Calculations on hexagonal AsLa2Pd2Si [P-6m2, hexagonal] with DFT-r2SCAN yield a ρ of 7.282 g/cm3, an average nearest-neighbor distance of 2.750 Å, an a-axis lattice constant of 4.325 Å, a cell parameter along the c axis of 8.356 Å and a mean Si-site bond distance (CN = 3) of 2.497 Å.
Calculations on tetragonal CaO2Zn [P4/mmm, tetragonal] with DFT-PBEsol yield a ρ of 4.859 g/cm3, an average nearest-neighbor distance of 2.262 Å, an average bond length from Ca to its 6 closest atoms of 2.273 Å and an average bond length from Zn to its 6 closest atoms of 2.273 Å.
With DFT-r2SCAN, we obtain for tetragonal GaIrLa2Sb [P4/mmm, tetragonal] a ρ of 7.508 g/cm3, an average nearest-neighbor distance of 2.790 Å, an a-axis lattice constant of 5.552 Å, a cell parameter along the c axis of 4.747 Å and a mean Ir-site bond distance (CN = 2) of 2.373 Å.
With DFT-r2SCAN, we obtain for BeCd4S2Se3 [R3m] a ρ of 5.010 g/cm3, an average nearest-neighbor distance of 2.475 Å, an a-axis lattice constant of 4.114 Å, a cell parameter along the c axis of 51.53 Å and a mean Be-site bond distance (CN = 4) of 2.375 Å.
Calculations on orthorhombic Mo3Ru2V6Zn [Immm, orthorhombic] with DFT-r2SCAN yield a ρ of 8.618 g/cm3, an average nearest-neighbor distance of 2.593 Å, an a-axis lattice constant of 4.263 Å, a b-axis length of 6.070 Å, a cell parameter along the c axis of 12.82 Å and a mean Ru-site bond distance (CN = 8) of 2.606 Å.
Calculations on tetragonal Al3Cu3NbTi [P4mm, tetragonal] with DFT-r2SCAN yield a ρ of 5.899 g/cm3, an average nearest-neighbor distance of 2.638 Å, an a-axis lattice constant of 3.889 Å, a cell parameter along the c axis of 7.675 Å and a mean Ti-site bond distance (CN = 12) of 2.757 Å.
With DFT-r2SCAN, we obtain for trigonal Pt2SnZn2 [P-3m1, trigonal] a ρ of 12.00 g/cm3, an average nearest-neighbor distance of 2.537 Å, an a-axis lattice constant of 4.393 Å, a cell parameter along the c axis of 5.295 Å and a mean Sn-site bond distance (CN = 6) of 2.680 Å.
Calculations on MoWSe4 [P-6m2] with r2SCAN+D3(BJ) yield a ρ of 8.045 g/cm3, an average nearest-neighbor distance of 2.527 Å, an a-axis lattice constant of 3.299 Å, a cell parameter along the c axis of 13.04 Å and a mean W-site bond distance (CN = 6) of 2.529 Å.
With DFT-r2SCAN, we obtain for orthorhombic AgAl2LaPt2 [Cccm, orthorhombic] a ρ of 10.16 g/cm3, an average nearest-neighbor distance of 2.691 Å, an a-axis lattice constant of 5.796 Å, a b-axis length of 9.705 Å, a cell parameter along the c axis of 8.030 Å and an average bond length from Ag to its 8 closest atoms of 2.745 Å.
With DFT-r2SCAN, we obtain for rhombohedral B4GaP5 [R3m, rhombohedral] a ρ of 3.371 g/cm3, an average nearest-neighbor distance of 1.995 Å, an a-axis lattice constant of 3.322 Å, a cell parameter along the c axis of 41.42 Å and a mean Ga-site bond distance (CN = 4) of 2.234 Å.
Calculations on trigonal BiCs3O9Ta2 [P-3m1, trigonal] with DFT-HSE06 yield a ρ of 8.619 g/cm3, an average nearest-neighbor distance of 2.215 Å, an a-axis lattice constant of 5.869 Å, a cell parameter along the c axis of 7.191 Å and a mean Cs-site bond distance (CN = 12) of 2.936 Å.
Calculations on tetragonal AsBaMn2Sb [I4mm, tetragonal] with DFT-PBEsol (remark: not the ground state) yield a ρ of 6.902 g/cm3, an average nearest-neighbor distance of 2.607 Å, an a-axis lattice constant of 3.912 Å, a cell parameter along the c axis of 13.96 Å and a mean Sb-site bond distance (CN = 4) of 2.569 Å.